According to Boltzmann equation in r²SCAN, tetragonal SnBe₂GeSb₄ in I4̄ has a r2SCAN BTE coherent share of κ_lat at 300 K of 0.22 %, a κph anisotropy (most conductive over least conductive direction) at T = 300 K in r2SCAN of 1.09, a lattice thermal conductivity along the least conductive direction at 300 K (r2SCAN) of 21.34 W m-1 K-1, a mean fractional phonon linewidth ⟨Γ/ω⟩ at T = 300 K from r²SCAN of 0.5 % and a r2SCAN BTE lattice thermal conductivity at 300 K, averaged over x, y and z of 22.63 W m-1 K-1.